Ga4Te3S [P1], Fe substituting for Ga (site 4 of 4), 1 in 16 by r2SCAN+D3(BJ) -> net spin magnetic moment per cell 5 Bohr magnetons, largest atomic spin magnetic moment 3.461 Bohr magnetons
In3P2Sb [P3m1], Sn substituting for Sb, 1 in 4 by r2SCAN+D3(BJ) (remark: doubtful: the moment doesn't fit the electron count, so bands are partly filled on this k-mesh) -> net spin magnetic moment per cell 0.667 Bohr magnetons, largest atomic spin magnetic moment 0.142 Bohr magnetons
zinc-blende aluminum phosphide, neutral V_Al center, 54-atom supercell by DFT (PBEsol) (remark: doubtful: the moment doesn't fit the electron count, so bands are partly filled on this k-mesh) -> net spin magnetic moment per cell 1.25 Bohr magnetons, largest atomic spin magnetic moment 0.123 Bohr magnetons
laitakarite (Bi4Se3), neutral V_Bi center (next to 6 Se), 28-atom supercell by PBE+D3 (remark: doubtful) -> net spin magnetic moment per cell 0.000 Bohr magnetons, largest atomic spin magnetic moment 0.000 Bohr magnetons
AuBe5-type ZrNi5, Au_Ni center (16-fold site), 1/20 substitution by RPBE -> net spin magnetic moment per cell 1.467 Bohr magnetons, largest atomic spin magnetic moment 0.223 Bohr magnetons
HZn2PO5 [P-1], Cu substituting for Zn (site 1 of 2), 1 in 8 by DFT (PBEsol) -> net spin magnetic moment per cell 1 Bohr magnetons, largest atomic spin magnetic moment 0.631 Bohr magnetons
tsumoite (bismuth monotelluride), neutral V_Bi center (site 1 of 3), 36-atom supercell by PBE+D3(BJ) (remark: doubtful) -> net spin magnetic moment per cell 0.006 Bohr magnetons, largest atomic spin magnetic moment 0.001 Bohr magnetons
rock-salt strontium sulfide, P_S center, 1/27 substitution by DFT (PBEsol) -> net spin magnetic moment per cell 1 Bohr magnetons, largest atomic spin magnetic moment 0.489 Bohr magnetons
H4NF [P63mc], C substituting for N, 1 in 6 by LAK -> net spin magnetic moment per cell 1 Bohr magnetons, largest atomic spin magnetic moment 0.404 Bohr magnetons
CsI3 (cesium triiodide) [No. 62], Te_I center (4-fold site), 8.33% Te doping by DFT-LDA -> net spin magnetic moment per cell 0.999 Bohr magnetons, largest atomic spin magnetic moment 0.203 Bohr magnetons
TiVO3 [No. 161], neutral vanadium-on-Ti antisite, 40-atom supercell by DFT-LDA (remark: doubtful) -> net spin magnetic moment per cell 1.043 Bohr magnetons, largest atomic spin magnetic moment 1.105 Bohr magnetons
SbNiO3 [No. 146], neutral V_Sb center (site 1 of 2), 40-atom supercell by DFT (PBE) (remark: doubtful) -> net spin magnetic moment per cell 0.398 Bohr magnetons, largest atomic spin magnetic moment 1.453 Bohr magnetons
ordered Mg0.5Zn0.5O [No. 156], neutral V_Mg center (site 3 of 3), 36-atom supercell by DFT-LDA (remark: doubtful: the moment doesn't fit the electron count, so bands are partly filled on this k-mesh) -> net spin magnetic moment per cell 1.813 Bohr magnetons, largest atomic spin magnetic moment 0.287 Bohr magnetons
HfSiN2O [No. 4], In_Si center, 1/6 substitution by r2SCAN+D3(BJ) -> net spin magnetic moment per cell 1 Bohr magnetons, largest atomic spin magnetic moment 0.495 Bohr magnetons
zinc-blende GaN [F-43m], neutral N interstitial, 32-atom cell by PBE+D3 -> net spin magnetic moment per cell 1 Bohr magnetons, largest atomic spin magnetic moment 0.278 Bohr magnetons
ordered LiTa0.5Nb0.5O3 [No. 146], W_Ta center, 1/4 substitution by DFT (PBEsol) (remark: doubtful) -> net spin magnetic moment per cell 0.333 Bohr magnetons, largest atomic spin magnetic moment 0.142 Bohr magnetons
YScInN3 [No. 156], neutral V_Sc center (site 2 of 2), 36-atom supercell by HSE06 hybrid DFT (remark: doubtful) -> net spin magnetic moment per cell 3 Bohr magnetons
CdZnSiO4 [I212121], neutral Cd vacancy, 28-atom cell by DFT (PBEsol) -> net spin magnetic moment per cell 2 Bohr magnetons, largest atomic spin magnetic moment 0.196 Bohr magnetons
Mg3STe2 [No. 156], As_Te center (site 1 of 2), 1/8 substitution by DFT-LDA (remark: doubtful: the moment doesn't fit the electron count, so bands are partly filled on this k-mesh) -> net spin magnetic moment per cell 0.557 Bohr magnetons, largest atomic spin magnetic moment 0.333 Bohr magnetons
NaCl-type cesium chloride, S_Cl center, 1/16 substitution by r2SCAN meta-GGA -> net spin magnetic moment per cell 0.998 Bohr magnetons, largest atomic spin magnetic moment 0.523 Bohr magnetons
CsAlBr4 (cesium tetrabromoaluminate) [No. 62], neutral V_Br center (site 2 of 3), 24-atom supercell by PBE+D4 -> net spin magnetic moment per cell 1.005 Bohr magnetons, largest atomic spin magnetic moment 0.193 Bohr magnetons
Bi2SO5 [No. 39], Sn_Bi center (8-fold site), 1/8 substitution by r2SCAN+D3(BJ)-ATM -> net spin magnetic moment per cell 1 Bohr magnetons, largest atomic spin magnetic moment 0.144 Bohr magnetons
NbW₂ReS₈ [Pmm2], neutral rhenium antisite on the sulfur site (site 3 of 4), 24-atom supercell by rev-vdW-DF2 -> net spin magnetic moment per cell 1.007 Bohr magnetons, largest atomic spin magnetic moment 0.694 Bohr magnetons
CdHgZnS3 [No. 156], neutral V_Zn center, 24-atom supercell by PBE+D3 (remark: doubtful: the moment doesn't fit the electron count, so bands are partly filled on this k-mesh) -> net spin magnetic moment per cell 0.588 Bohr magnetons, largest atomic spin magnetic moment 0.108 Bohr magnetons